* BaAl2S4, slab cut parallel to the (100) plane, thickness ≈ 8 Å, indices referred to the ordered cell, Se substituted for the outermost S: HSE06 computed VBM–CBM gap 4.2 eV
* KCrSeTe (R3m), (11-20) surface, 3.9 Å film: PBEsol+DMFT computed VBM–CBM gap 0.0 eV
* (001)-oriented Ca2ZnO3 surface (Immm, no. 71), 14.5 Å slab: vdW-DF3-opt2 computed VBM–CBM gap 1.2 eV
* (110)-oriented MoPt2Cu surface (P4/mmm, no. 123), 3.9 Å slab: HSE06 computed VBM–CBM gap 0.0 eV